HfMn3Fe3Ge6 (P2)
functional: DFT-PBEsol
volume: 13.2 Å³/atom

SiC3 (P-4m2)
functional: DFT-PBEsol
volume: 7.9 Å³/atom